Simulation summary

When a 2D form of HfSn3Se6S2 is calculated with PBE (remark: doubtful: it includes the strain energy of another functional's geometry), the mixing energy relative to isostructural HfSn3Se8 and HfSn3S8 sheets is -1.146 meV per atom.